First-principles data

We ran transition-state theory on ωB97M-V//r2SCAN+rVV10 on the reaction [C11H19O2]* + HfCp(NMe2)3 → NMe2* + [C11H19O2]Hf(C5H5)(NMe2)2 (HfCp(NMe2)3 = (cyclopentadienyl)tris(dimethylamido)hafnium) at a full inhibitor layer of 2,2,6,6-tetramethyl-3,5-heptanedione (enol) (bound by Hthd + NH2* → C11H19O2* + NH3; 1.7 per nm²) on a-Si₃N₄ surface bearing 4.3 NH₂ groups and 4.3 NH groups per nm² (1.16 nm² supercell, gas pressure 10 Pa) (remark: not checked against measurements; from a constrained structure, not a true saddle; its edge-sharing tetrahedra may be unusually reactive; one patch of a glass that a learned potential made; the final products' energy is unknown; the slab has a lower form; with estimated vibrations) and found that its common logarithm of the net per-site reaction rate in s⁻¹ at 150 °C, competition from other reactions ignored is -83.8, its common logarithm of the net per-site reaction rate in s⁻¹ at 250 °C, competition from other reactions ignored is -68.6 and its common logarithm of the net per-site reaction rate in s⁻¹ at 350 °C, competition from other reactions ignored is -58.3.
When the reaction Mo(MeCp)(CO)2(NO) → Mo(MeCp)(CO)(NO)* + CO (Mo(MeCp)(CO)2(NO) = dicarbonyl(methylcyclopentadienyl)(nitrosyl)molybdenum) on amorphous SiO₂ with a methylated surface, used as a model of SiOCH, having 2.8 Si-CH₃ and 1.4 OH per square nanometer (1.45 nm² supercell, gas pressure 10 Pa) is calculated with transition-state theory on optB88-vdW//r2SCAN+rVV10 (remark: r2SCAN+rVV10 missed its lab check on sticking probabilities; from a constrained structure, not a true saddle; one patch of a glass that a learned potential made; the slab may have a lower form; with estimated vibrations), the common logarithm of the net per-site reaction rate in s⁻¹ at 150 °C, competition from other reactions ignored is -11.8, the common logarithm of the net per-site reaction rate in s⁻¹ at 250 °C, competition from other reactions ignored is -9.7, the common logarithm of the net per-site reaction rate in s⁻¹ at 350 °C, competition from other reactions ignored is -8.4 and the common logarithm of the net per-site reaction rate in s⁻¹ at 450 °C, competition from other reactions ignored is -7.5.
We ran transition-state theory on r2SCAN+rVV10 on the reaction Mo(NtBu)2(NMe2)2 → Mo(NtBu)2(NMe2)* + NMe2* (Mo(NtBu)2(NMe2)2 = bis(tert-butylimido)bis(dimethylamido)molybdenum) at a full inhibitor layer of trimethoxy(propyl)silane (bound by Si(nPr)(OMe)3 → SiC5H13O2* + CH3O*; 1.7 per nm²), less one molecule per cell, on bare TiN(100) surface (1.78 nm² supercell, gas pressure 10 Pa) (remark: not checked against measurements; from a constrained structure, not a true saddle; with estimated vibrations) and found that its common logarithm of the net per-site reaction rate in s⁻¹ at 150 °C, competition from other reactions ignored is -10.3, its common logarithm of the net per-site reaction rate in s⁻¹ at 250 °C, competition from other reactions ignored is -9.7 and its common logarithm of the net per-site reaction rate in s⁻¹ at 350 °C, competition from other reactions ignored is -9.3.
We ran transition-state theory on rev-vdW-DF2//r2SCAN+rVV10 on the reaction HfCp(NMe2)3 → C11H22HfN3* + H* (by C-H scission; HfCp(NMe2)3 = (cyclopentadienyl)tris(dimethylamido)hafnium) at a full inhibitor layer of pivalic acid (bound by tBuCOOH → C5H9O2* + ½ H2; 3.8 per nm²) on clean Ru(0001) (1.57 nm² supercell, gas pressure 10 Pa) (remark: not checked against measurements; a product has no bond to the surface, and might desorb; assumes that the H is carried off; with estimated vibrations) and found that its common logarithm of the net per-site reaction rate in s⁻¹ at 150 °C, competition from other reactions ignored is -25.8, its common logarithm of the net per-site reaction rate in s⁻¹ at 250 °C, competition from other reactions ignored is -22.2 and its common logarithm of the net per-site reaction rate in s⁻¹ at 350 °C, competition from other reactions ignored is -19.7.
We ran transition-state theory on rev-vdW-DF2//r2SCAN+rVV10 on the reaction HfCp2Me2 → Hf(C5H5)2Me* + Me* (HfCp2Me2 = bis(cyclopentadienyl)dimethylhafnium) at a full inhibitor layer of trimethoxy(propyl)silane (bound by Si(nPr)(OMe)3 → SiC5H13O2* + CH2O* + ½ H2; 2.0 per nm²) on bare W(110) (1.48 nm² cell, gas at 10 Pa) (remark: not checked against measurements; a product has no bond to the surface, and might desorb; an unconfirmed saddle; the inhibitors move aside, over an unknown barrier; the product can fall back, so it assumes a further step that takes 1 s; with estimated vibrations) and found that its common logarithm of the net per-site reaction rate in s⁻¹ at 150 °C, competition from other reactions ignored is -15.5, its common logarithm of the net per-site reaction rate in s⁻¹ at 250 °C, competition from other reactions ignored is -15.3 and its common logarithm of the net per-site reaction rate in s⁻¹ at 350 °C, competition from other reactions ignored is -15.4.
We ran transition-state theory on ωB97M-V//r2SCAN+rVV10 on the reaction O-H* + MoO2Cl2 → O-MoO2Cl* + HCl at a full inhibitor layer of (diethylamino)trimethylsilane (bound by SiMe3(NEt2) + H* → SiC3H9* + C4H11N; 2.7 per nm²) on a-Al₂O₃ (7.2 OH/nm²) (1.11 nm² supercell, gas pressure 10 Pa) (remark: not checked against measurements; one patch of a glass that a learned potential made; the slab has a lower form; with estimated vibrations) and found that its common logarithm of the net per-site reaction rate in s⁻¹ at 250 °C, competition from other reactions ignored is -2.5, its common logarithm of the net per-site reaction rate in s⁻¹ at 400 °C, competition from other reactions ignored is -2.2 and its common logarithm of the net per-site reaction rate in s⁻¹ at 550 °C, competition from other reactions ignored is -2.0.
We ran transition-state theory on rev-vdW-DF2//r2SCAN+rVV10 on the reaction Mo(CO)6 → Mo(CO)5* + CO* at a full inhibitor layer of 1,2,4-triazole (bound by triazole → C2H3N3*; 2.6 per nm²) on bare Mo(110) (1.54 nm² cell, gas at 10 Pa) (remark: not checked against measurements; from a constrained structure, not a true saddle; other bonds change too; the inhibitors move aside, over an unknown barrier; the top may be a constrained point on the way into the layer; with estimated vibrations) and found that its common logarithm of the net per-site reaction rate in s⁻¹ at 150 °C, competition from other reactions ignored is 1.0, its common logarithm of the net per-site reaction rate in s⁻¹ at 250 °C, competition from other reactions ignored is 0.5 and its common logarithm of the net per-site reaction rate in s⁻¹ at 350 °C, competition from other reactions ignored is -0.3.
When the reaction [C6H6N]* + MoO2Cl2 → Cl* + [C6H6N]MoO2Cl at a full inhibitor layer of aniline (bound by aniline + OH* → C6H6N* + H2O; 4.2 per nm²) on amorphous HfO2 with 6.7 OH per nm² (1.19 nm² cell, gas at 10 Pa) is calculated with transition-state theory on r2SCAN+rVV10 (remark: not checked against measurements; an unconfirmed saddle; in the adsorbed product the ligand only bridges to the surface; one patch of a glass that a learned potential made; with estimated vibrations), the common logarithm of the net per-site reaction rate in s⁻¹ at 250 °C, competition from other reactions ignored is -4.1, the common logarithm of the net per-site reaction rate in s⁻¹ at 400 °C, competition from other reactions ignored is -3.7 and the common logarithm of the net per-site reaction rate in s⁻¹ at 550 °C, competition from other reactions ignored is -3.3.